LaInS$_{3}$ (#62) | r2SCAN + spin-orbit coupling (remark: The undoped crystal's own electrons and holes change the coefficient by 10 μV/K or more up to 10¹⁸ per cm³ at 900 K, and the second set's often at heavier doping and lower temperature too. Those values hang on the gap, and on giving electrons and holes the same relaxation time. r2SCAN usually makes a gap too narrow. HSE06 gives these bands a gap of 1.79 eV) | Seebeck coefficient S (undoped, DOS scattering, 600 K) -968 μV/K
bismuth diselenide (#12), H$_\text{i}$ center | HSE06 | transition level (+/-) above E$_{v}$ 0.68 eV | transition level (+/-) below E$_{c}$ 0.11 eV
CuS2F (C2221) | r2SCAN+rVV10 | √⟨u²⟩ per Cartesian component for Cu at 298 K 0.118 angstrom | √⟨u²⟩ per Cartesian component for S at 298 K 0.100 angstrom | √⟨u²⟩ per Cartesian component for F at 298 K 0.121 angstrom
Ti$_{2}$O(PO$_{4}$)$_{2}$ (#2), absolute temperature 300 K | r2SCAN | frequency ω at which the normalized cumulative κ$_{L}$ of 100 nm grains reaches 90% 298 1/cm
La2FeRu2 (Immm) | r2SCAN + spin-orbit coupling | La orbital moment for magnetization along the c axis -0.005 Bohr magnetons | Fe orbital moment for magnetization along the c axis 0.055 Bohr magnetons | orbital moment μ$_{L}$ of Fe for b-axis magnetisation 0.057 Bohr magnetons
eta-AuSn$_{4}$ (#68) | r2SCAN | Au-site V$_{zz}$ 4.41 ×10²¹ V/m² | gold electric field gradient (EFG) asymmetry parameter 0.23 | modulus of the gold nuclear quadrupole coupling e²Qq/h 58.3 MHz | highest nuclear quadrupole resonance frequency of gold 29.4 MHz | Sn-site V$_{zz}$ 4.30 ×10²¹ V/m² | tin electric field gradient (EFG) asymmetry parameter 0.77
LaNi3Pt2 (P6/mmm) | r2SCAN + spin-orbit coupling | La orbital moment for magnetization along the c axis -0.007 Bohr magnetons | orbital contribution to the La magnetic moment with spins oriented along the a axis -0.004 Bohr magnetons | orbital contribution to the Ni magnetic moment with spins oriented along the a axis 0.025 Bohr magnetons
CeMg2Ni9 (R-3m) | r2SCAN + spin-orbit coupling | magnetic anisotropy constant K -0.46 MJ/m³ | MAE -0.045 meV per magnetic atom